Calculated properties

| Compound | Space group | Theory | Result |
|---|---|---|---|
| Y3ScCSb2 | Immm | r2SCAN | Sc–C nearest-neighbor distance 2.25 angstrom; Y–C nearest-neighbor distance 2.37 angstrom; Y–Sb nearest-neighbor distance 3.15 angstrom |
| tau-B6Co21Ti2 | - | r2SCAN | Co–B nearest-neighbor distance 2.06 angstrom; nearest-neighbour Co–Co distance 2.31 angstrom; Ti–Co nearest-neighbor distance 2.39 angstrom |
| C2GeMg3Ni9 | P-3m1, no. 164 | r2SCAN | Ni–C nearest-neighbor distance 1.83 angstrom; Ni–Ge nearest-neighbor distance 2.33 angstrom; Mg–Ni nearest-neighbor distance 2.57 angstrom |
| InPd12Pt3 | P4/mmm, no. 123 | r2SCAN | nearest-neighbour Pd–Pd distance 2.76 angstrom; Pd–Pt nearest-neighbor distance 2.76 angstrom; Pd–In nearest-neighbor distance 2.78 angstrom |
| Sc4Si2C | C2/m | r2SCAN | Sc–C nearest-neighbor distance 2.25 angstrom; nearest-neighbour Si–Si distance 2.36 angstrom |
| AuInMg | F-43m, no. 216 | r2SCAN | Au–In nearest-neighbor distance 2.79 angstrom; Mg–Au nearest-neighbor distance 2.79 angstrom |
| CuIr3Rh4 | C2/m, no. 12 | r2SCAN | Rh–Cu nearest-neighbor distance 2.64 angstrom; nearest-neighbour Ir–Ir distance 2.66 angstrom |
| Ba2FeTe3 | Pnma, no. 62 | r²SCAN+rVV10 | Fe–Te nearest-neighbor distance 2.64 angstrom; Ba–Te nearest-neighbor distance 3.43 angstrom |
| K4MnO8Tl3 | C2/m, no. 12 | r2SCAN | Mn–O nearest-neighbor distance 1.92 angstrom; Tl–O nearest-neighbor distance 2.22 angstrom; K–O nearest-neighbor distance 2.63 angstrom |
| CuNi8Pd2 | P-1, no. 2 | r2SCAN | nearest-neighbour Ni–Ni distance 2.42 angstrom; Ni–Cu nearest-neighbor distance 2.48 angstrom; Pd–Cu nearest-neighbor distance 2.52 angstrom |
| As2KNpO8 | C2/m, no. 12 | r2SCAN | As–O nearest-neighbor distance 1.62 angstrom; Np–O nearest-neighbor distance 2.10 angstrom; K–O nearest-neighbor distance 2.81 angstrom |
| AgGa2La2 | C2/m, no. 12 | r2SCAN | nearest-neighbour Ga–Ga distance 2.52 angstrom; Ag–Ga nearest-neighbor distance 2.69 angstrom; La–Ag nearest-neighbor distance 3.20 angstrom; La–Ga nearest-neighbor distance 3.21 angstrom |
| Y2FeRh2Ir2B4 | Fmmm | r2SCAN | Fe–B nearest-neighbor distance 2.02 angstrom; Ir–B nearest-neighbor distance 2.14 angstrom; Rh–B nearest-neighbor distance 2.22 angstrom; Y–B nearest-neighbor distance 2.96 angstrom |
| Na3O7Si2Yb | P63/m, no. 176 | r2SCAN | Si–O nearest-neighbor distance 1.62 angstrom; Yb–O nearest-neighbor distance 2.20 angstrom; Na–O nearest-neighbor distance 2.25 angstrom |
| Ba3PdIn | C2/m | r2SCAN | nearest-neighbour Pd–Pd distance 3.01 angstrom; Ba–Pd nearest-neighbor distance 3.13 angstrom; nearest-neighbour In–In distance 3.45 angstrom; Ba–In nearest-neighbor distance 3.64 angstrom |
| Sr2TaIr4Ge3 | P-4m2 | r2SCAN | Ir–Ge nearest-neighbor distance 2.49 angstrom; Ta–Ir nearest-neighbor distance 2.56 angstrom; Sr–Ge nearest-neighbor distance 3.24 angstrom |
| Ba5RhBr5 | C2/m | r²SCAN+rVV10 | Ba–Rh nearest-neighbor distance 2.82 angstrom; Ba–Br nearest-neighbor distance 3.28 angstrom |
| Br2Cl4SeTl2 | I4/m, no. 87 | r²SCAN+rVV10 | Se–Cl nearest-neighbor distance 2.41 angstrom; Se–Br nearest-neighbor distance 2.57 angstrom; Tl–Cl nearest-neighbor distance 3.41 angstrom |
| I4InNaTl2 | P2/m, no. 10 | r²SCAN+rVV10 | Na–I nearest-neighbor distance 3.27 angstrom; In–I nearest-neighbor distance 3.39 angstrom; Tl–I nearest-neighbor distance 3.43 angstrom |
| Au2F7Na | C2/c, no. 15 | r2SCAN | Au–F nearest-neighbor distance 1.90 angstrom; Na–F nearest-neighbor distance 2.27 angstrom |
| Sb2OS2 | Cmc21 | r²SCAN+rVV10 | Sb–O nearest-neighbor distance 2.11 angstrom; Sb–S nearest-neighbor distance 2.59 angstrom |
| AuInLaZn | F-43m, no. 216 | r2SCAN | Au–In nearest-neighbor distance 3.09 angstrom; La–Au nearest-neighbor distance 3.09 angstrom; La–Zn nearest-neighbor distance 3.09 angstrom |
| Ca9Ga10Nb2O42Si6 | P1, no. 1 | r2SCAN | Si–O nearest-neighbor distance 1.60 angstrom; Ga–O nearest-neighbor distance 1.81 angstrom; Nb–O nearest-neighbor distance 1.96 angstrom; Ca–O nearest-neighbor distance 2.27 angstrom |
| Hf5MnSb2 | I4/mcm, no. 140 | r2SCAN | nearest-neighbour Hf–Hf distance 2.76 angstrom; Hf–Mn nearest-neighbor distance 2.76 angstrom; nearest-neighbour Mn–Mn distance 2.76 angstrom; Hf–Sb nearest-neighbor distance 2.88 angstrom |
| Cu2La3LuO8 | P4mm, no. 99 | r2SCAN | Cu–O nearest-neighbor distance 1.97 angstrom; Lu–O nearest-neighbor distance 2.24 angstrom; La–O nearest-neighbor distance 2.35 angstrom |
| CaCuF4 | Pnc2, no. 30 | r²SCAN+U | Cu–F nearest-neighbor distance 1.85 angstrom; Ca–F nearest-neighbor distance 2.19 angstrom |
| SrScNpO6 | P-31c | r2SCAN | Np–O nearest-neighbor distance 2.01 angstrom; Sc–O nearest-neighbor distance 2.11 angstrom; Sr–O nearest-neighbor distance 2.55 angstrom |
| Cr4WF12 | I4/mmm | r²SCAN+U | Cr–F nearest-neighbor distance 1.94 angstrom; W–F nearest-neighbor distance 2.09 angstrom |
| Ru2Sc3Zn | P-3m1, no. 164 | r2SCAN | Sc–Ru nearest-neighbor distance 2.69 angstrom; Sc–Zn nearest-neighbor distance 2.80 angstrom |
| BrFGe | P21/m, no. 11 | r²SCAN+rVV10 | Ge–F nearest-neighbor distance 1.98 angstrom; Ge–Br nearest-neighbor distance 2.48 angstrom |
| Mg5Sn2Si2 | Cmce | r2SCAN | nearest-neighbour Si–Si distance 2.37 angstrom; Mg–Si nearest-neighbor distance 2.72 angstrom; Mg–Sn nearest-neighbor distance 2.94 angstrom |
| Br6KMgTb | P-31c, no. 163 | r²SCAN+rVV10 | Mg–Br nearest-neighbor distance 2.68 angstrom; Tb–Br nearest-neighbor distance 2.80 angstrom; K–Br nearest-neighbor distance 3.22 angstrom |